Within r²SCAN+D3(BJ)-ATM, a radium substitutional on potassium (site 2 of 2) in NaK2SbCl6 (space group R3) (1/8 substitution) is found to have a substitution energy of -0.5 eV.

Within hybrid DFT (HSE06), a germanium substitutional on carbon in Ti3SiCN (space group P-3m1) (1/8 substitution) (remark: doubtful: it includes the strain energy of another functional's geometry) is found to have a substitution energy of 4.9 eV.

An iodine substitutional on selenium in Pt2TiS5Se (space group P3m1) (1/4 substitution) was studied in r²SCAN+D3(BJ), where its substitution energy equals 0.2 eV.

A lead substitutional on silver in Al7Ag2La3 (space group R-3m) (1/8 substitution) was studied in SevenNet-l3i5 (machine-learned potential), where its substitution energy equals 1.0 eV.

Cu substituting for Sn in SnGe5SeTe5 (space group P1) (1 in 4) was studied in optB88-vdW (remark: doubtful: it includes the strain energy of another functional's geometry), where its substitution energy equals 1.0 eV.

Within OFR2, a gold substitutional on mercury in Zn2HgSe3 (space group Cc) (1/6 substitution) (remark: doubtful: it includes the strain energy of another functional's geometry) is found to have a substitution energy of 1.2 eV.

Within DFT (LDA), Ge substituting for Al (site 1 of 6) in TaNb3Al12 (space group P2/m) (1 in 24) (remark: doubtful: it includes the strain energy of another functional's geometry) is found to have a substitution energy of 0.5 eV.

C substituting for B (3-fold site) in Ti3B4 (space group C2/m) (1 in 20) was studied in MACE-MPA-0 (machine-learned potential), where its substitution energy equals 1.3 eV.

Within MACE-MPA-0 (machine-learned potential), a molybdenum substitutional on copper in CsCl-type CuPd (1/16 substitution) is found to have a substitution energy of 0.4 eV.

Within hybrid DFT (HSE06), Cd substituting for Ag (site 2 of 2) in MgAg2SnTe4 (space group I-4) (1 in 8) (remark: doubtful) is found to have a substitution energy of 0.1 eV.

As substituting for Se (site 1 of 4) in HgZn4SSe4 (space group R3m) (1 in 12) was studied in DFT (LDA) (remark: doubtful: it includes the strain energy of another functional's geometry), where its substitution energy equals 1.8 eV.

Sn substituting for Ti in TiAl2 (space group I41/amd) (1 in 8) was studied in DFT (r2SCAN), where its substitution energy equals 3.0 eV.